1. Li2TaO3 in C2/m, neutral Li monovacancy (V_Li) (site 3 of 3), 36-atom cell: DFT-r2SCAN cell spin magnetic moment 1 μ_B, largest local spin magnetic moment μ_spin 0.171 μ_B
2. monocalcium gallate in Fd-3m, neutral Ca monovacancy (V_Ca), 28-atom cell: DFT-PBEsol cell spin magnetic moment 2 μ_B, largest local spin magnetic moment μ_spin 0.437 μ_B
3. Sc2Pt9Ni in P4/mmm, Ag-on-Pt substitution (Ag_Pt) (site 1 of 4), 1 in 18: DFT-PBEsol (remark: doubtful) cell spin magnetic moment 0.838 μ_B, largest local spin magnetic moment μ_spin 0.246 μ_B
4. SrMgS2O8 in R-3, N-on-O substitution (N_O) (3-fold site), 1 in 24: DFT-PBEsol cell spin magnetic moment 1 μ_B, largest local spin magnetic moment μ_spin 0.494 μ_B
5. LiAgPb2Cl6 in R3, neutral Cl monovacancy (V_Cl) (site 1 of 2), 40-atom cell: AM05 cell spin magnetic moment 0.999 μ_B, largest local spin magnetic moment μ_spin 0.281 μ_B
6. GaAl2BN4 in I-4, Ge-on-Ga substitution (Ge_Ga), 1 in 5: N12 (remark: doubtful: the moment doesn't fit the electron count, so bands are partly filled on this k-mesh) cell spin magnetic moment 0.594 μ_B, largest local spin magnetic moment μ_spin 0.014 μ_B
7. Ba2VPO7 in Cm, neutral H interstitial, 33-atom cell: r²SCAN+rVV10 cell spin magnetic moment 1 μ_B, largest local spin magnetic moment μ_spin 0.722 μ_B
8. ordered Mg0.25Zn0.75WO4 in P2, neutral O monovacancy (V_O) (site 1 of 8), 24-atom cell: DFT-PBEsol (remark: doubtful: the moment doesn't fit the electron count, so bands are partly filled on this k-mesh) cell spin magnetic moment 1.876 μ_B, largest local spin magnetic moment μ_spin 0.482 μ_B
9. P2WO8 in C2/m, Si substituting for P (site 2 of 2), 1 in 8: r²SCAN+rVV10 cell spin magnetic moment 1 μ_B, largest local spin magnetic moment μ_spin 0.431 μ_B
10. InAl5As5Sb in Cm, neutral Al vacancy (site 4 of 5), 36-atom cell: DFT-HSE06 (remark: doubtful) cell spin magnetic moment 0.500 μ_B, largest local spin magnetic moment μ_spin 0.112 μ_B
11. wurtzite-derived Mg2PN3, Ir-on-Mg substitution (Ir_Mg), 1 in 12: DFT-r2SCAN cell spin magnetic moment 1 μ_B, largest local spin magnetic moment μ_spin 0.510 μ_B
12. monoclinic scandium(III) oxide, vanadium-on-Sc substitution (site 3 of 3), 1 in 12: WC cell spin magnetic moment 2 μ_B, largest local spin magnetic moment μ_spin 1.396 μ_B
13. Sc5InGaN7 in R3m, Ti-on-Sc substitution (Ti_Sc) (site 3 of 5), 20% Ti: DFT-HSE06 (remark: doubtful) cell spin magnetic moment 0.125 μ_B, largest local spin magnetic moment μ_spin 0.090 μ_B
14. YMnRuC2 in I-4m2, neutral Ru monovacancy (V_Ru), 25-atom cell: DFT (LDA) (remark: doubtful) cell spin magnetic moment 0.008 μ_B
15. strontium orthogermanate in P2_1/c, Pt-on-Ge substitution (Pt_Ge), 1 in 4: r²SCAN+D3(BJ)-ATM cell spin magnetic moment 2 μ_B, largest local spin magnetic moment μ_spin 0.749 μ_B
16. Mn2PtNi9 in Cmmm, neutral Ni monovacancy (V_Ni) (site 4 of 4), 24-atom cell: DFT-HSE06 cell spin magnetic moment 29.14 μ_B, largest local spin magnetic moment μ_spin 3.950 μ_B
17. Ag3InTiSe4 in P-43m, neutral Ag-on-Ti antisite, 36-atom cell: DFT (LDA) cell spin magnetic moment 2.912 μ_B, largest local spin magnetic moment μ_spin 0.249 μ_B
18. PdSiS2Se in C2/m, P-on-Se substitution (P_Se), 1 in 6: vdW-DF-C09 cell spin magnetic moment 1 μ_B, largest local spin magnetic moment μ_spin 0.442 μ_B
19. calcium pyrotantalate in Fd-3m, Sb-on-Ca substitution (Sb_Ca), 1 in 8: DFT-r2SCAN cell spin magnetic moment 1 μ_B, largest local spin magnetic moment μ_spin 0.095 μ_B
20. GdVO4 in I41/amd, Sr substituting for Gd, 1 in 6: vdW-DF2 cell spin magnetic moment 34.01 μ_B, largest local spin magnetic moment μ_spin 6.755 μ_B
21. H4CoO2Br2 in C2/m, neutral O self-interstitial (O_i), 27-atom cell: DFT-r2SCAN cell spin magnetic moment 9 μ_B, largest local spin magnetic moment μ_spin 2.642 μ_B
22. MgCdZnSe3 in P3m1, neutral Zn monovacancy (V_Zn), 54-atom cell: DFT-HSE06 (remark: doubtful) cell spin magnetic moment 2 μ_B
23. PNF2 in Cmc2_1, Mo-on-P substitution (Mo_P), 1 in 8: optB88-vdW cell spin magnetic moment 1 μ_B, largest local spin magnetic moment μ_spin 0.716 μ_B
24. In2Ga4PAs5 in P3m1, Ge-on-In substitution (Ge_In) (next to 1 As and 3 P), 1 in 8: DFT-PBEsol (remark: doubtful) cell spin magnetic moment 0.333 μ_B, largest local spin magnetic moment μ_spin 0.041 μ_B